| Compound | Symmetry | Case | Method | Calculated minimum direct energy gap [eV] |
|---|---|---|---|---|
| Re1 S3 Te1 V1 | Pmn21 | 2D sheet, number of layers: 1 | LDA | 1.036 |
| caesium hexafluorobismuthate | R-3 | - | HSE06@PBE | 5.454 |
| ordered GeS0.25Se0.25Te0.5 | Pm | 2D sheet, number of layers: 1 | HSE06@PBE | 1.161 |
| Bi1 In1 Se2 Te1 | R3m | 2D sheet, number of layers: 3 | HSE06@PBE | 1.477 |